First-principles data

compound	symmetry	method	lowest zone-center optical phonon frequency (negative if imaginary) [cm⁻¹]
orthorhombic Al₅N₃O₃	Pmm2	SevenNet-l3i5 (machine-learned potential)	112.3
tetragonal CuIn₃P₂Te₂	P4̄m2	r²SCAN	50.00